compound, symmetry, case, functional, remark, result
Mn2Co3Ga, Cmmm, -, r2SCAN, -, net spin moment 0.0 μB/atom
TmNi2Al3, P6/mmm, -, r2SCAN, -, formation energy -0.7 eV/atom
EuHfF7, P21, -, r²SCAN+rVV10, -, ρ 5.48 g/cm3; decomposition energy (negative if stable) 51 meV atom⁻¹; E_coh per atom 5.75 eV/atom
CaAl2O(BO3)2, R-3c, -, r²SCANh, -, volume 13 Å3/atom
NaRh(SO4)2, C2/m, -, r²SCAN+rVV10, -, formation energy -1.5 eV/atom
ZrVO4, P2/c, transition: Néel, HSE06 fit to orders, -, MFA antiferromagnetic ordering temperature T_N by total-energy mapping with the HSE06 hybrid functional 9 K; Curie-Weiss temperature from HSE06 energy mapping -6 K; magnon bandwidth from HSE06 energy mapping 5 meV; magnon speed from a fit to HSE06 energies of magnetic configurations 2.1 km s⁻¹
LiAgF3, Cmmm, -, r2SCAN, -, formation energy -2.0 eV/atom
Ni7Si, Fm-3m, -, r2SCAN, -, largest site-resolved magnetic moment 0.87 μB; magnetisation μ_0M 0.51 T; absolute spin polarisation at the Fermi level 64 %; E(lowest non-FM order) − E(FM) 32 meV per magnetic atom
PbPr2Si2S8, Cc, -, r2SCAN, 4f levels left out, calculated bandgap energy 2.6 eV
InAl2Sb3, Cc, -, r²SCAN+rVV10, -, K_0 54 GPa
ScAg2, I4/mmm, -, r2SCAN, -, volume 19 Å3/atom
PtCrO4, Cmmm, -, r2SCAN, -, largest site-resolved magnetic moment 1.93 μB; magnetisation μ_0M 0.38 T; E(lowest non-FM order) − E(FM) 14 meV per magnetic atom
FeCo3Al2, P4/mmm, -, r2SCAN, -, ρ 6.95 g/cm3; decomposition energy (negative if stable) 22 meV atom⁻¹; E_coh per atom 4.76 eV/atom; density of states at the Fermi level 0.22 per eV per atom
Ti4SnSb, I4mm, -, r2SCAN, -, volume 19 Å3/atom
Mg5SeS4, R-3m, -, HSE06, -, calculated bandgap energy 2.9 eV
CaIF, P4/nmm, -, r2SCAN, -, formation energy -3.1 eV/atom